AgCdAlTe₃ (C222, no. 21) by DFT-HSE06 → total magnetic moment per atom 0.00 μB per atom
GeSiTe₃ (P2₁/c, no. 14) by r2SCAN+rVV10 → total magnetic moment per atom 0.00 μB per atom
Ti₈Al₄C₃O (P6₃/mmc, no. 194) by DFT-r2SCAN → total magnetic moment per atom 0.00 μB per atom
PdInSn2 (Cmce) by r2SCAN+rVV10 → total magnetic moment per atom 0.00 μB per atom
AgCuAl₂Te₄ (I-4, no. 82) by DFT-HSE06 → total magnetic moment per atom 0.00 μB per atom
BaIn₅ (P6/mmm, no. 191) by DFT-r2SCAN → total magnetic moment per atom 0.00 μB per atom
FeB-type YPt by DFT-r2SCAN → total magnetic moment per atom 0.00 μB per atom
NiB (Cmcm, no. 63) by DFT-r2SCAN → total magnetic moment per atom 0.00 μB per atom